When F on O's site next to Nb on Hf's site in monoclinic HfO2 in P21/c (charge +1, spin 1/2, on the O site with 3 Hf at a mean 2.08 Å, about C1 symmetry, nucleus: Hf with 7 O at 2.04 to 2.28 Å, 3.47 Å from the atom with the most spin) is calculated with PBEsol on HSE06 geometries, the local spin population from Voronoi analysis is 0.006 electrons.